First-principles data

a Si dangling bond (backed by three Si) near the interface of ZrO2/SiO2 on Si(001), 0.6 Å into the Si from interface 1, the upper (001) face of Si against SiO2, Fermi level at the VBM of Si, against H2 molecules by r²SCAN (remark: one site in one model; not checked against measurements) → E_form(q = +1) with respect to the H-passivated site 1.27 eV, E_form(q = 0) with respect to the H-passivated site 1.12 eV, E_form(q = -1) with respect to the H-passivated site 1.68 eV
reaction SiH4* → SiH3* + H* on Ni/Si-terminated NiSi(111) precovered with 1.9 (Cp) per nm², periodic surface cell of 1.54 square nanometres by RPBE//rev-vdW-DF2 (remark: not checked against measurements) → energy of reaction with all species adsorbed separately -1.19 eV
amorphous HfO2 with 6.7 OH per nm², tetrakis(dimethylamido)hafnium adsorbed on a full inhibitor layer of butylphosphonic acid (bound by BuPO3H2 + OH* → PC4H10O3* + H2O; 3.3 per nm²), 1.19 nm² cell by transition-state theory on r2SCAN+rVV10 (remark: not checked against measurements; one patch of a glass that a learned potential made; with estimated vibrations) → Arrhenius activation energy Ea,des for desorption of the intact molecule, T = 250 °C 0.67 eV, lg(A/s⁻¹) for desorption of the undissociated molecule, T = 250 °C 19.1, log10 of the molecular desorption rate constant in s⁻¹ at 150 °C 11.1, log10 of the molecular desorption rate constant in s⁻¹ at 250 °C 12.6
amorphous InGaZnO₄ generated with a cooling rate of 270 K/ps, O atom (bonded to 2 In, 1 Ga and 1 Zn; 3.01 Å from the defect) at an O vacancy (charge 0; the missing O was bonded to 1 In, 1 Ga and 2 Zn; nearest metals In at 1.6 Å, Zn at 1.8 Å, Ga at 2.3 Å, Zn at 2.8 Å and Ga at 3.4 Å) by r²SCAN (remark: not checked against measurements; a learned potential made the glass; with the core hole its sign may differ) → ΔEB(O 1s, initial state) with respect to the pristine-film O average -0.39 eV, O 1s binding energy shift without final-state effects, relative to the same atom in the absence of the defect -0.40 eV